Computed values

aqueous cleavage of the Si-C bond of Si(OH)3-CH2Cl (a cluster model of a low-k film, as made or after a plasma) by HF, with 3 extra explicit water molecules and 1 M etchant, via an associative route | PBE0-D3(BJ)/SMD//B3LYP-D4 (remark: this method missed its lab check) | Gibbs energy of the reactant complex relative to the separated reactants (25 °C) 11.7 kJ/mol | Gibbs energy of the first transition state relative to the separated reactants (Si-F forms and 2 H transfers, 25 °C) 56.7 kJ/mol | Gibbs energy of the intermediate relative to the separated reactants (adduct, 25 °C) 39.1 kJ/mol | Gibbs energy of the second transition state relative to the separated reactants (Si-C breaks and 2 H transfers, 25 °C) 143.3 kJ/mol | Gibbs energy of the product complex relative to the separated reactants (25 °C) -97.9 kJ/mol